First-principles data

Formula  Case  Functional  Remark  C_Q (e²qQ/h) of ¹⁷O [MHz]  Asymmetry ηQ of the quadrupole coupling tensor
amorphous InGaZnO4 cooled from the melt at 3 K/ps  O atom (bonded to 3 In and 1 Ga at 1.89 to 2.28 Å), defect-free, quenched sample 2  DFT-r2SCAN  such values missed their lab check; a learned potential made the glass  -2.47  0.49